1. orthorhombic Sr4Pd3Sn intermetallic (space group Pmm2), keeping the Sr4Ag3Sn lattice: DFT-r2SCAN calculated Eg 0.00 eV
2. hexagonal CaMgGe (calcium magnesium germanide) (space group P-62m), under uniaxial strain of +0.8% in the [0001] direction: PBE0 (remark: doubtful: the run may have ended in a false, metastable or unconverged electronic or spin state) calculated Eg 0.27 eV
3. rhombohedral In4Al3N7 (indium aluminum nitride) (space group R3m): r2SCAN+rVV10 calculated Eg 1.82 eV
4. orthorhombic AuSbTe2 (space group Amm2): WC calculated Eg 0.00 eV